Simulation summary

monoclinic SnPbBr4 in C2/m, two-dimensional (2D) nanosheet, 1 monolayer / HSE06@PBE / theoretical smallest valence-to-conduction band gap at the same k-point 3.487 eV
monoclinic PbSnSTe(010) slab in Cm, 4.4 Å thick film / DFT-PBE / theoretical smallest valence-to-conduction band gap at the same k-point 1.424 eV